First-principles data

TlSbSe₂ (space group No. 15) by r²SCAN -> mass per unit volume 6.44 g/cm3, energy above the convex hull of competing phases 17 meV per atom, crystal binding energy relative to isolated atoms 2.80 eV atom⁻¹